First-principles data

ZnO [P6₃mc] by r2SCAN → highest phonon frequency 563 cm-1, highest longitudinal phonon frequency at gamma 563 cm-1, mean phonon frequency 319 cm-1, Debye temperature of the mean phonon frequency 611 K, widest phonon gap 117 cm-1, zero point energy 59.2 meV/atom; vs experimental value: ZnO (wurtzite, P63mc): zone-centre LO phonon 583 cm⁻¹ (E1 (E perpendicular to c)), Debye temperature 416 K (calorimetric, low-temperature limit)
Nb2O3 [C2/c] by r2SCAN (remark: may be too low, without LO-TO splitting) → highest phonon frequency 619 cm-1
BaCaFeN2 [C2/m] by r2SCAN → highest phonon frequency 663 cm-1, highest longitudinal phonon frequency at gamma 663 cm-1, mean phonon frequency 270 cm-1, Debye temperature of the mean phonon frequency 519 K, widest phonon gap 87 cm-1, zero point energy 50.3 meV/atom
K₂Ta₄O₁₁ [R-3c] by r2SCAN → highest phonon frequency 900 cm-1, mean phonon frequency 357 cm-1, Debye temperature of the mean phonon frequency 685 K, widest phonon gap 47 cm-1, zero point energy 66.4 meV/atom, isochoric specific heat at 298 K 0.331 J/(g K)
SnSe2 [Ibam] by r2SCAN+rVV10 → highest phonon frequency 277 cm-1
ZnGaAlTeSe3 [P1] by r2SCAN+rVV10 → highest phonon frequency 378 cm-1, highest longitudinal phonon frequency at gamma 378 cm-1, mean phonon frequency 170 cm-1, Debye temperature of the mean phonon frequency 326 K, widest phonon gap 72 cm-1, zero point energy 31.6 meV/atom
Ca₅As₃ [P6₃/mcm] by r2SCAN+rVV10 (remark: may be too low, without LO-TO splitting) → highest phonon frequency 276 cm-1
Y₃InO₆ [R-3] by r2SCAN → highest phonon frequency 635 cm-1, highest longitudinal phonon frequency at gamma 628 cm-1, mean phonon frequency 319 cm-1, Debye temperature of the mean phonon frequency 612 K, widest phonon gap 10 cm-1, zero point energy 59.4 meV/atom
NiAs₂O₄ [P4₂/mbc] by r2SCAN+U → highest phonon frequency 826 cm-1, mean phonon frequency 350 cm-1, Debye temperature of the mean phonon frequency 671 K, widest phonon gap 64 cm-1, zero point energy 65.0 meV/atom, isochoric specific heat at 298 K 0.493 J/(g K)
Sc₂AsTe [P6₃/mmc] by r2SCAN → highest phonon frequency 263 cm-1, mean phonon frequency 170 cm-1, Debye temperature of the mean phonon frequency 326 K, widest phonon gap 13 cm-1, zero point energy 31.6 meV/atom, isochoric specific heat at 298 K 0.321 J/(g K)
ordered ZrTe₀.₅S₁.₅ [C2/m] by r2SCAN+rVV10 (remark: may be too low, without LO-TO splitting) → highest phonon frequency 333 cm-1
Ca5Ga3 [I4/mcm] by r2SCAN → highest phonon frequency 223 cm-1, mean phonon frequency 126 cm-1, Debye temperature of the mean phonon frequency 242 K, widest phonon gap 16 cm-1, zero point energy 23.5 meV/atom, isochoric specific heat at 298 K 0.471 J/(g K)
Cr₂(PO₄)₃ [R-3c] by r2SCAN+U (remark: may be too low, without LO-TO splitting) → highest phonon frequency 1062 cm-1
colquiriite-type LiCaGaF₆ by r2SCAN → highest phonon frequency 599 cm-1, highest longitudinal phonon frequency at gamma 599 cm-1, mean phonon frequency 295 cm-1, Debye temperature of the mean phonon frequency 565 K, widest phonon gap 0 cm-1, zero point energy 54.8 meV/atom
Ti(N₃)Cl₃ [P-1] by r2SCAN+rVV10 → highest phonon frequency 2232 cm-1, highest longitudinal phonon frequency at gamma 2232 cm-1, mean phonon frequency 394 cm-1, Debye temperature of the mean phonon frequency 755 K, widest phonon gap 887 cm-1, zero point energy 73.2 meV/atom
Ag₂FeGeS₄ [I-4] by r2SCAN → highest phonon frequency 387 cm-1, highest longitudinal phonon frequency at gamma 387 cm-1, mean phonon frequency 191 cm-1, Debye temperature of the mean phonon frequency 366 K, widest phonon gap 27 cm-1, zero point energy 35.5 meV/atom
Y₂SiO₄(CO₃) [P-1] by r2SCAN → highest phonon frequency 1547 cm-1, highest longitudinal phonon frequency at gamma 1547 cm-1, mean phonon frequency 502 cm-1, Debye temperature of the mean phonon frequency 963 K, widest phonon gap 290 cm-1, zero point energy 93.3 meV/atom
stannite-type Cu₂MnSnSe₄ by r2SCAN (remark: may be too low, without LO-TO splitting) → highest phonon frequency 240 cm-1
ScSeS [P2₁] by r2SCAN (remark: has imaginary modes; may be too low, without LO-TO splitting) → highest phonon frequency 335 cm-1
Sr₄Y₂Cu₄Fe₂O₁₅ [Fmmm] by r2SCAN+U (remark: has imaginary modes; may be too low, without LO-TO splitting) → highest phonon frequency 762 cm-1
Cu₃TaTe₃Se [R3m] by r2SCAN+rVV10 → highest phonon frequency 272 cm-1, highest longitudinal phonon frequency at gamma 272 cm-1, mean phonon frequency 137 cm-1, Debye temperature of the mean phonon frequency 263 K, widest phonon gap 37 cm-1, zero point energy 25.5 meV/atom
ZnScGaO₄ [Imma] by r2SCAN → highest phonon frequency 689 cm-1, highest longitudinal phonon frequency at gamma 689 cm-1, mean phonon frequency 358 cm-1, Debye temperature of the mean phonon frequency 686 K, widest phonon gap 0 cm-1, zero point energy 66.5 meV/atom
NaBiO₂ [C2/c] by r2SCAN → highest phonon frequency 594 cm-1, highest longitudinal phonon frequency at gamma 590 cm-1, mean phonon frequency 238 cm-1, Debye temperature of the mean phonon frequency 457 K, widest phonon gap 7 cm-1, zero point energy 44.3 meV/atom
MnCrF₄ [P2₁/c] by r2SCAN+U → highest phonon frequency 581 cm-1, highest longitudinal phonon frequency at gamma 581 cm-1, mean phonon frequency 251 cm-1, Debye temperature of the mean phonon frequency 482 K, widest phonon gap 0 cm-1, zero point energy 46.8 meV/atom
CuCo₃(PO₄)₄ [Pm] by r2SCAN+U (remark: may be too low, without LO-TO splitting) → highest phonon frequency 1174 cm-1
Sr₁₁In₇ [Fm-3m] by r2SCAN → highest phonon frequency 167 cm-1, mean phonon frequency 80 cm-1, Debye temperature of the mean phonon frequency 154 K, widest phonon gap 21 cm-1, zero point energy 15.0 meV/atom, isochoric specific heat at 298 K 0.250 J/(g K)
MnFe₂Sn₃ [Cmmm] by r2SCAN → highest phonon frequency 270 cm-1, mean phonon frequency 158 cm-1, Debye temperature of the mean phonon frequency 304 K, widest phonon gap 0 cm-1, zero point energy 29.5 meV/atom, isochoric specific heat at 298 K 0.271 J/(g K)
CsY(SeO₃)₂ [Pa-3] by r2SCAN → highest phonon frequency 869 cm-1, mean phonon frequency 313 cm-1, Debye temperature of the mean phonon frequency 601 K, widest phonon gap 251 cm-1, zero point energy 58.3 meV/atom, isochoric specific heat at 298 K 0.417 J/(g K)
tetragonal double perovskite Sr₂GaSbO₆ by r2SCAN → highest phonon frequency 786 cm-1, mean phonon frequency 320 cm-1, Debye temperature of the mean phonon frequency 614 K, widest phonon gap 56 cm-1, zero point energy 59.5 meV/atom, isochoric specific heat at 298 K 0.432 J/(g K)
Ba₄CaMn₂MoO₁₂ [R3m] by r2SCAN+U → highest phonon frequency 868 cm-1, highest longitudinal phonon frequency at gamma 867 cm-1, mean phonon frequency 317 cm-1, Debye temperature of the mean phonon frequency 608 K, widest phonon gap 33 cm-1, zero point energy 59.0 meV/atom
TiMnIrGe [F-43m] by r2SCAN → highest phonon frequency 356 cm-1, highest longitudinal phonon frequency at gamma 346 cm-1, mean phonon frequency 210 cm-1, Debye temperature of the mean phonon frequency 402 K, widest phonon gap 21 cm-1, zero point energy 39.0 meV/atom
Y₂NiRhO₆ [P2₁/c] by r2SCAN+U (remark: may be too low, without LO-TO splitting) → highest phonon frequency 650 cm-1